Calculated properties

1. amorphous SiO2 with 4.1 OH per nm², N atom (in C12H34N4Zr; bonded to H, 2 C and Zr; donating an H bond to O) of reacted Zr(NEtMe)4 (turned into C12H34N4Zr (with H2 from the slab, on O)), coverage 0.69 per nm²: HSE06 ΔSCF on r2SCAN+rVV10 geometries (remark: not checked against measurements; one small patch, and a learned potential made the glass; the surface is metastable, as it has a lower form; other products may be lower) N 1s binding energy shift relative to N bonded to 2 C and Zr in gas-phase TEMAZ 2.57 eV
2. monoclinic ZrO2(-111) hydroxylated to 4.5 bridged OH groups/nm², N atom (in C6H4N3; bonded to N and C; accepting an H bond from O) of reacted benzotriazole (split into C6H4N3 (on Zr) and H (on O)), coverage 0.75 per nm²: PBEsol ΔSCF on r2SCAN+rVV10 geometries (remark: not checked against measurements; other products may be lower) core-level N 1s binding-energy shift (relative to N bonded to N and C in gaseous benzotriazole) -1.10 eV
3. pristine TiN (100) facet, N atom (in C6H18HfN3; bonded to 2 C and Hf, and to Ti of the surface; one of 2 alike) of the adsorbed product of the step Hf(NMe2)4 → Hf(NMe2)3* + NMe2*, coverage 0.86 per nm²: PBEsol ΔSCF on r2SCAN+rVV10 geometries (remark: not checked against measurements; the program warned about the relaxation's electronic state; the product may have lower forms; the hole is probably overscreened in this small cell) N 1s XPS chemical shift vs. N bonded to 2 C and Hf in tetrakis(dimethylamido)hafnium vapor with the work function of the adsorbate-free surface added -0.85 eV
4. hydroxylated α-Al2O3(0001) slab carrying 15.3 bridging OH groups per square nanometer of surface, N atom (in C6H16HfN2; bonded to 2 C and Hf; accepting an H bond from O; one of 2 alike) of the adsorbed product of the step O-H* + O-Hf(NEtMe)3* → (O)2Hf(NEtMe)2* + HNEtMe (earlier: Hf(NEtMe)4 binds at O-H and loses NEtMe as HNEtMe), coverage 0.73 per nm²: PBEsol ΔSCF on r2SCAN+rVV10 geometries (remark: not checked against measurements; the product may have lower forms) N 1s binding energy shift vs. N bound to 2 C and Hf in gaseous TEMAH -1.25 eV
5. wurtzite AlN (P63mc), As on Al's site, charge +2, atom: N with 1 As at 1.82 Å and 3 Al at 1.97 to 1.99 Å, 1.8 Å from the defect: r2SCAN ΔSCF (remark: such values missed their lab check) N 1s core-level shift relative to the perfect crystal 2.45 eV, initial-state term of ΔE_B(N 1s) (defective minus perfect crystal) 2.69 eV, screening contribution to the N 1s binding-energy shift with respect to the pristine crystal -0.24 eV
6. bare Ru(0001) slab, N atom (bonded to 2 C and Si, and to Ru of the surface) of intact adsorbed SiMe3(NMe2), coverage 0.99 per nm²: PBEsol ΔSCF on r2SCAN+rVV10 geometries (remark: not checked against measurements) N 1s core-level shift vs. N bound to 2 C and Si in gas-phase DMATMS after adding the work function of the adsorbate-free surface 0.72 eV
7. beta-Si3N4 (P63/m), C on Si's site next to Ge on Si's site, charge -2, atom: N with 1 C at 1.48 Å, 1 Si at 1.72 Å and 1 Ge at 1.86 Å, 1.5 Å from the defect: HSE06 ΔSCF on r2SCAN geometries (remark: such values missed their lab check) ΔE_B(N 1s) relative to the same site in the perfect lattice -0.80 eV, N 1s core-level shift with respect to the site-averaged pristine bulk value -0.70 eV
8. surface-hydroxylated m-HfO2(-111) (2.3 OH_t and 2.3 OH_br per nm²), N atom (bonded to N and O) of intact adsorbed N2O, coverage 0.76 per nm²: PBEsol ΔSCF on r2SCAN+rVV10 geometries (remark: not checked against measurements; less sure, as electrons probably drifted into a level that the hole pulls down) core-level N 1s binding-energy shift (relative to N bonded to N and O in gaseous N2O) -1.94 eV
9. SiO2/Si3N4 interface model 2, N atom (bonded to 2 Si at 1.62 to 1.63 Å with an angle of 127°; 0.0 Å from the defect's centre; 5.1 Å into the amorphous Si3N4 from the interface) at an N dangling bond (backed by two Si) (charge -1; 5.1 Å into the amorphous Si3N4 from the interface) in a stack: r2SCAN ΔSCF on HSE06 geometries (remark: atoms' shifts narrowly missed their lab check; one small model of the interface) N 1s BE shift (reference: mean peak position inside the amorphous Si3N4, defect absent) -2.81 eV
10. h-BN, B monovacancy (V_B), at the measured lattice, charge -3, atom: N with 3 B at 1.42 to 1.66 Å, 1.9 Å from the defect: PBEsol ΔSCF on r2SCAN geometries (remark: such values missed their lab check) N 1s core-level shift relative to the perfect crystal -3.87 eV
11. wurtzite GaN, O interstitial defect (O_i), charge -2, atom: N with 4 Ga at 1.88 to 2.02 Å, 2.5 Å from the defect: r2SCAN ΔSCF (remark: such values missed their lab check) N 1s core-level shift relative to the perfect crystal -1.49 eV, initial-state term of ΔE_B(N 1s) (defective minus perfect crystal) -1.49 eV, screening contribution to the N 1s binding-energy shift with respect to the pristine crystal 0.00 eV
12. Si3N4 on polar-face GaN, N atom (bonded to 2 Si at 1.77 to 1.80 Å and 1 Ga at 1.99 Å; 2.7 Å from the defect's centre; 1.3 Å into the amorphous Si3N4 from the interface at the Ga face (0001) of GaN) at an N vacancy (charge +1; 1.5 Å into the amorphous Si3N4 from the interface at the Ga face (0001) of GaN) in a stack: PBEsol ΔSCF on HSE06 geometries (remark: atoms' shifts narrowly missed their lab check; one small model of the interface; a bond of the stack has broken) defect-induced shift in the N 1s binding energy of the same atom -1.24 eV, initial-state N 1s binding energy shift relative to the same atom in the defect-free structure -0.79 eV, final-state contribution to the N 1s core-level shift relative to the same atom without the defect -0.45 eV
13. silicon (100) surface in the 2×1 reconstruction with one chlorine atom bonded to each dimer atom, N atom (in N2, which has no bond to the surface; bonded to N; one of 2 alike) of reacted N2O (split into N2 (with no bond to the surface) and O (on Si)), coverage 0.85 per nm²: HSE06 ΔSCF on r2SCAN+rVV10 geometries (remark: not checked against measurements; other products may be lower; less sure, as electrons probably drifted into a level that the hole pulls down; a charge-transfer final state, so the main line may lie higher) N 1s XPS chemical shift referenced to the N-bonded N atom of gas-phase N2O -1.56 eV
14. Ir(111) with one fcc-bound O atom per four top-layer Ir atoms (2×2 periodicity), N atom (bonded to 3 Si, and to Ir of the surface) of intact adsorbed trisilylamine, coverage 0.98 per nm²: PBEsol ΔSCF on r2SCAN+rVV10 geometries (remark: not checked against measurements; at best metastable, as a reacted form is lower) N 1s binding energy shift relative to N bonded to 3 Si in gas-phase SiH3(NSi2H6), with the work function of the adsorbate-free surface added -0.19 eV
15. bare W(110) slab, N atom (in C8H24N4Ta; bonded to 2 C and Ta) of reacted Ta(NMe2)5 (split into C8H24N4Ta (on W) and C2H6N (on W)), coverage 0.88 per nm²: PBEsol ΔSCF on r2SCAN+rVV10 geometries (remark: not checked against measurements; other products may be lower; the hole is probably overscreened in this small cell; a charge-transfer final state, so the main line may lie higher) N 1s binding energy shift relative to the average over inequivalent N atoms bonded to 2 C and Ta in gas-phase Ta(NMe2)5, with the work function of the adsorbate-free surface added 0.13 eV
16. Si3N4 on polar-face Al0.25Ga0.75N, N atom (bonded to 1 Si at 1.88 Å, 1 Al at 1.89 Å and 2 Ga at 1.98 to 2.04 Å; 5.2 Å from the defect's centre; 0.7 Å into the Al0.25Ga0.75N from the interface at the N face (000-1) of Al0.25Ga0.75N) at an N vacancy (charge -1; 1.8 Å into the amorphous Si3N4 from the interface at the N face (000-1) of Al0.25Ga0.75N) in a stack: HSE06 ΔSCF (remark: atoms' shifts narrowly missed their lab check; one small model of the interface) defect-induced shift in the N 1s binding energy of the same atom 1.70 eV